Calculated properties

4H-silicon carbide, carbon-magnesium pair (C_i–Mg_Si), in its lowest form at each charge by DD-r2SCAN (remark: not checked against measurements) → algebraically smallest eigenvalue of P_ij, the elastic dipole tensor, in the 0 charge state (positive if the crystal expands) 15.5 eV, P_2 (q = 0), elastic dipole tensor eigenvalue with P_1 ≤ P_2 ≤ P_3 (positive for expansion) 23.2 eV, highest principal component of the elastic dipole tensor, P_max (charge state 0, positive for expansion of the host) 37.6 eV
rhombohedral LAO, hydrogen-nitrogen pair (H_i–N_O), in its lowest form at each charge by HSE06 (remark: rough, as the host's stress is far from linear; not checked against measurements) → algebraically smallest eigenvalue of P_ij, the elastic dipole tensor, in the 0 charge state (positive if the crystal expands) 2.6 eV, P_2 (q = 0), elastic dipole tensor eigenvalue with P_1 ≤ P_2 ≤ P_3 (positive for expansion) 6.0 eV, highest principal component of the elastic dipole tensor, P_max (charge state 0, positive for expansion of the host) 10.8 eV
ordered Hf0.5Zr0.5O2 in #7, strontium-nitrogen pair (Sr_Hf–N_O), an ordered alloy, in its lowest form at each charge by r2SCAN (remark: the supercell may bias an open shell's anisotropy; not checked against measurements) → minimum principal component of the elastic dipole tensor, charge state +2, Fermi level at the valence band maximum (positive for expansion) 15.5 eV, second-largest principal value of the elastic dipole tensor P_ij at q = +2 with the Fermi level at the valence band edge (positive sign for expansion) 22.4 eV, P_1 in the +2 charge state for E_F = E_v (elastic dipole principal values ordered P_1 ≥ P_2 ≥ P_3, positive for dilatation of the crystal) 33.0 eV
zincblende cadmium telluride in #216, vacancy-chlorine pair (V_Cd–Cl_Te), in its lowest form at each charge by DD-r2SCAN (remark: not checked against measurements) → minimum principal component of the elastic dipole tensor, charge state -1, Fermi level at the valence band maximum (positive for expansion) -8.7 eV, second-largest principal value of the elastic dipole tensor P_ij at q = -1 with the Fermi level at the valence band edge (positive sign for expansion) -8.7 eV, P_1 in the -1 charge state for E_F = E_v (elastic dipole principal values ordered P_1 ≥ P_2 ≥ P_3, positive for dilatation of the crystal) -6.3 eV
monoclinic hafnia in #14, yttrium-niobium pair (Y_Hf–Nb_Hf), in its lowest form at each charge by HSE06 (remark: the supercell may bias an open shell's anisotropy; not checked against measurements) → minimum principal component of the elastic dipole tensor, charge state +1, Fermi level at the valence band maximum (positive for expansion) 3.3 eV, second-largest principal value of the elastic dipole tensor P_ij at q = +1 with the Fermi level at the valence band edge (positive sign for expansion) 5.1 eV, P_1 in the +1 charge state for E_F = E_v (elastic dipole principal values ordered P_1 ≥ P_2 ≥ P_3, positive for dilatation of the crystal) 5.9 eV
monoclinic gallium(III) oxide, nitrogen-germanium pair (N_O–Ge_Ga), in its lowest form at each charge by DD-r2SCAN (remark: the pair may not be bound; not checked against measurements) → minimum principal component of the elastic dipole tensor, charge state +2, Fermi level at the valence band maximum (positive for expansion) -7.1 eV, second-largest principal value of the elastic dipole tensor P_ij at q = +2 with the Fermi level at the valence band edge (positive sign for expansion) 2.5 eV, P_1 in the +2 charge state for E_F = E_v (elastic dipole principal values ordered P_1 ≥ P_2 ≥ P_3, positive for dilatation of the crystal) 7.5 eV
wurtzite AlN in P63mc, O on N's site next to Zr on Al's site, in its lowest form at each charge by DD-r2SCAN (remark: the spin is unsure; not checked against measurements) → algebraically smallest eigenvalue of P_ij, the elastic dipole tensor, in the 0 charge state (positive if the crystal expands) 6.5 eV, P_2 (q = 0), elastic dipole tensor eigenvalue with P_1 ≤ P_2 ≤ P_3 (positive for expansion) 12.7 eV, highest principal component of the elastic dipole tensor, P_max (charge state 0, positive for expansion of the host) 19.5 eV
α-quartz silica in #154, magnesium-arsenic pair (Mg_Si–As_Si), in its lowest form at each charge by r2SCAN (remark: not checked against measurements) → minimum principal component of the elastic dipole tensor, charge state -1, Fermi level at the valence band maximum (positive for expansion) -0.5 eV, second-largest principal value of the elastic dipole tensor P_ij at q = -1 with the Fermi level at the valence band edge (positive sign for expansion) 2.4 eV, P_1 in the -1 charge state for E_F = E_v (elastic dipole principal values ordered P_1 ≥ P_2 ≥ P_3, positive for dilatation of the crystal) 7.5 eV
θ-aluminum oxide in #12, vacancy-hafnium pair (V_O–Hf_Al), in its lowest form at each charge by r2SCAN (remark: not checked against measurements) → minimum principal component of the elastic dipole tensor, charge state -1, Fermi level at the valence band maximum (positive for expansion) 4.9 eV, second-largest principal value of the elastic dipole tensor P_ij at q = -1 with the Fermi level at the valence band edge (positive sign for expansion) 6.7 eV, P_1 in the -1 charge state for E_F = E_v (elastic dipole principal values ordered P_1 ≥ P_2 ≥ P_3, positive for dilatation of the crystal) 20.7 eV
diamond cubic Si in Fd-3m, C on Si's site next to Zn on Si's site, in its lowest form at each charge by DD-r2SCAN (remark: the spin is unsure) → algebraically smallest eigenvalue of P_ij, the elastic dipole tensor, in the 0 charge state (positive if the crystal expands) -16.7 eV, P_2 (q = 0), elastic dipole tensor eigenvalue with P_1 ≤ P_2 ≤ P_3 (positive for expansion) -16.7 eV, highest principal component of the elastic dipole tensor, P_max (charge state 0, positive for expansion of the host) -5.6 eV
periclase (magnesium oxide), vacancy-gallium pair (V_O–Ga_Mg), in its lowest form at each charge by DD-r2SCAN (remark: the supercell may bias an open shell's anisotropy; not checked against measurements) → algebraically smallest eigenvalue of P_ij, the elastic dipole tensor, in the 0 charge state (positive if the crystal expands) 5.1 eV, P_2 (q = 0), elastic dipole tensor eigenvalue with P_1 ≤ P_2 ≤ P_3 (positive for expansion) 8.2 eV, highest principal component of the elastic dipole tensor, P_max (charge state 0, positive for expansion of the host) 8.2 eV
cubic yttria, hafnium-germanium pair (Hf_Y–Ge_Y), in its lowest form at each charge by DD-r2SCAN (remark: not checked against measurements) → minimum principal component of the elastic dipole tensor, charge state -2, Fermi level at the valence band maximum (positive for expansion) -3.3 eV, second-largest principal value of the elastic dipole tensor P_ij at q = -2 with the Fermi level at the valence band edge (positive sign for expansion) 7.1 eV, P_1 in the -2 charge state for E_F = E_v (elastic dipole principal values ordered P_1 ≥ P_2 ≥ P_3, positive for dilatation of the crystal) 8.2 eV